Computed values

Formula & Symmetry & Case & Method & Remark & Isotropic hf interaction constant a of ⁶⁹Ga [MHz] & ⁶⁹Ga anisotropic hyperfine parameter b (A∥ = a + 2b) [MHz] \\
\hline
wurtzite GaN & P63mc & Li on Ga's site next to P on N's site, charge +1, spin 1/2, about C1 symmetry, nucleus: Ga with 4 N at 1.92 to 2.00 Å, 3.03 Å from the atom with the most spin & hybrid DFT (HSE06) & this charge is never the stable one; the isotropic part lacks core polarization & 11.2 & 1.25 \\